DFT results

[r²SCAN] 6H-Ba4Ta2O9 in #176: formation energy = -3.23 eV/atom